First-principles data

We ran PET-OMat-S (machine-learned potential) on ordered Si$_{0.125}$Ge$_{0.875}$ [Cm] and found that its atomic volume is 23.4 Å3/atom.
When substitutional As on the Se site (AsSe) in TiSnS$_3$Se [Imm2] (1-in-6 replacement) is calculated with r2SCAN+SOC (remark: doubtful: it includes the strain energy of another functional's geometry), the energy of substitution is 1.36 eV.
We ran PET-OMAD-S (machine-learned potential) on Ga substituting for Ge in Hf2GeSb [P63/mmc] (1 in 8) and found that its energy of substitution is 0.92 eV.
When hexagonal Sb2Te [P-3m1] is calculated with r2SCAN+rVV10, the electronic density of states near the Fermi level (within about 0.4 eV) is 0.161 states/eV per atom.
When CsK$_2$Br$_3$ (010) [Immm] (film thickness 13.7 Å) is calculated with HSE06, the EA is 1.21 eV.
When MnFe$_2$Ni [R$\bar{3}$m] is calculated with MEAM (force field), the B$_0$ is 166 GPa.
When KZrTe$_2$ (11$\bar{2}$0) [R3m] (film thickness 8.1 Å) is calculated with MACE-MPA-0 (machine-learned potential), the surface energy σ is 0.30 J/m2.
We ran LDA+SOC on substitutional Pd on the Ru site (PdRu) in Ti$_2$WRu [P4/mmm] (dopant: Pd, 10%) and found that its electronic density of states near the Fermi level (within about 0.4 eV) is 0.735 states/eV per atom.
We ran r²SCAN on CaMg$_5$Cu$_2$ (010) [Immm] (film thickness 8.2 Å) and found that its surface energy σ is 0.80 J/m2.
When BaSrAl$_4$O$_8$ [Imm2] is calculated with MACE-MPA-0 (machine-learned potential), the B$_0$ is 79 GPa.
We ran r²SCAN on Ti4C3As [C2/m] and found that its calculated E$_{gap}$ is 0.00 eV.
We ran HSE06 on F substituting for C in HfNb2CN2 [I4mm] (1 in 5) (remark: doubtful) and found that its energy of substitution is -0.93 eV.